[r²SCAN+rVV10] In8Bi [P-31m], (10-10) surface (remark: perhaps lowered by a distortion): surface formation energy = 0.45 J m-2
[DFT-r2SCAN] Ti2VN3 [Immm, orthorhombic]: net magnetization = 0.00 Bohr magnetons per atom
[DFT-r2SCAN] HfSnO4 [P21/c, monoclinic]: heat of formation = -2.81 eV/atom
[DFT-r2SCAN] GdHf6NbO16 [P1, triclinic]: shear modulus μ = 75 GPa, elastic modulus = 195 GPa
[DFT-PBEsol] Zr5Pd6Sn6Sb3 [P2221, orthorhombic]: heat of formation = -0.64 eV/atom
[DFT-HSE06] ordered ZnSn0.5Ge0.5N2 [Pmn21, orthorhombic]: calculated minimum direct band gap = 1.97 eV
[DFT-HSE06] Al5H6C3(PO4)5 [P21, monoclinic]: mean atomic volume = 13.2 Å3/atom
[DFT-r2SCAN] Sr3Ag5S6 [P31m, trigonal]: shear modulus μ = 20 GPa, elastic modulus = 53 GPa
[DFT-r2SCAN] calcium thiosilicate [P21/m, monoclinic]: heat of formation = -1.72 eV/atom
[r²SCAN+rVV10] K3Mn2H2Cl5 [Immm, orthorhombic]: largest site-resolved magnetic moment = 3.82 μB, saturation magnetisation μ_0M_s = 0.00 T, energy by which FM order is favored over the best competing order = -65 meV per magnetic atom
[DFT-r2SCAN] Ca23SnW7PoO48 [P-1, triclinic]: shear modulus μ = 68 GPa, elastic modulus = 173 GPa
[DFT-r2SCAN] Heusler LiNi2Ge (110) (remark: on (110), O next to Li and Ni, H to Ni): dissociative adsorption barrier of gas-phase H2O (r2SCAN) = 0.06 eV, dissociation barrier of adsorbed H2O (r2SCAN) = 0.69 eV, E_TS for H2O dissociation in r2SCAN = 0.06 eV, E_FS(H2O dissociation, adjacent fragments, r²SCAN) = -0.59 eV
[HSEsol] CaPm31N31S [P1, triclinic]: mean atomic volume = 16.3 Å3/atom
[DFT-r2SCAN] RhGaAl2 [P63/mmc, hexagonal]: shear modulus μ = 38 GPa, elastic modulus = 105 GPa
[DFT-r2SCAN] MnFe2Co [I4/mmm], (101) surface: surface formation energy = 2.50 J m-2
[the study of a defect (r²SCAN, against HSE06's band edges, with one trapped carrier's self-interaction removed)] SrLa2Se4 [I-42d], K on Sr's site: defect formation energy for a midgap Fermi level, minimized over the allowed atomic chemical potentials = 0.17 eV
[DFT-r2SCAN] aluminum diboride [P6/mmm, hexagonal]: density = 3.18 g/cm^3, energy relative to competing phases = 18 meV per atom, cohesive energy = 5.37 eV/atom, N(E_F) = 0.12 per eV per atom; vs experiment: density 3.19 g/cm³ (hexagonal, X-ray)
[DFT-HSE06] YZn8Co15S32 [R-3m, rhombohedral]: calculated band gap = 1.61 eV
[DFT-r2SCAN] Rh2Ir2Si3As [Pc]: calculated band gap = 0.00 eV
[DFT-r2SCAN] Ho6Ni13Ga3C [R-3m, rhombohedral], NSP calculation: density = 9.84 g/cm^3, N(E_F) = 0.701 per eV per atom
[DFT-r2SCAN] GeSi2 [P-6m2, hexagonal]: shear modulus μ = 64 GPa, elastic modulus = 155 GPa
[DFT-r2SCAN] RbBa4Nb13O22 [I4mm, tetragonal]: flatness of the equilibrium crystal shape = 2.35, area fraction of the dominant facet family in the Wulff shape = 53 %, average surface energy of the equilibrium crystal shape = 0.88 J m-2, ΔE_f (5 nm particle) = -2.566 eV/atom
[r²SCAN+rVV10] ordered GeTe0.25Se0.75 [P63mc, hexagonal]: density = 5.44 g/cm^3, energy relative to competing phases = 6 meV per atom, cohesive energy = 3.55 eV/atom
[r²SCAN (on a learned potential's structures, which DFT didn't relax again where its forces were small, with any size correction from that potential's own relaxations)] scandium vanadate [Cmcm, orthorhombic], ion: H, by: interstitial, directions: 1: E_m (H_i, lowest-barrier path) = 0.12 eV